DFT results

| Formula | Symmetry | Method | Main component Vzz of the EFG tensor at Ir [×10²¹ V/m²] |
|---|---|---|---|
| Rh5IrS8 | F-43m | r²SCAN | 0.00 |